Calculated properties

| Formula | Symmetry | System | Theory | Result | experiment |
|---|---|---|---|---|---|
| trigonal BaSr2O3 | P-3m1, No. 164 | - | r2SCAN0, of the electrons alone, at long wavelengths | optical birefringence 0.001; real part of the refractive index 1.831 | - |
| cubic Pr4InTe3 | Pm-3m, No. 221 | - | r2SCAN, with independent particles | optical constant k of the film at 365 nm 1.42; Re(ñ) of the film at 365 nm 2.59 | - |
| AgCuZnSiTe4 | I-4 | - | r2SCAN | magnetization M 0.00 μB per atom | - |
| EuY2O4 | Fd-3m | - | r2SCAN | max. atomic moment 6.59 Bohr magnetons; magnetization 0.00 T; energy change from FM to the most stable non-FM ordering -3 meV per magnetic atom | - |
| Heusler YPd2In | - | - | r2SCAN | phonon-limited resistivity at room temperature along the most conductive direction (r2SCAN, with any spin-orbit correction) 22.36 μΩ cm | - |
| Ni3Sn-type LaAl3 | P63/mmc | - | r2SCAN | crystal density 4.07 g cm⁻³; formation energy ΔE_cp relative to the most competing phases -29 meV per atom; cohesive energy 4.16 eV atom⁻¹; density of states at the Fermi level 0.34 per eV per atom | density 4.12 g/cm³ (X-ray density) |
| orthorhombic CePa2O7 | Immm, No. 71 | - | r2SCAN+rVV10 | magnetization M 0.00 μB per atom | - |
| rhombohedral Ba3Sr4O7 | R-3m, No. 166 | temperature: 300 | Boltzmann equation in r2SCAN | r2SCAN direction-averaged lattice thermal conductivity κ_L at room temperature 3.72 W/(m·K); lowest principal lattice thermal conductivity at room temperature from the phonon Boltzmann equation with r2SCAN force constants 3.47 W/(m·K); r2SCAN Boltzmann-transport lattice thermal conductivity anisotropy (highest/lowest direction) at room temperature 1.11; average phonon linewidth-to-frequency ratio at room temperature from the Boltzmann transport equation with r2SCAN 4.28 % | - |